monoclinic Zn$_{2}$Si$_{2}$P$_{3}$Sb (space group C2, no. 5) by PBEsol → calculated band gap E$_{g}$ 0.79 eV
Sn2Pt2S3Se5 (space group P3m1), neutral Sn vacancy (site 2 of 2), 48-atom cell by HSE06 → calculated electronic gap between occupied and empty levels 0.000 eV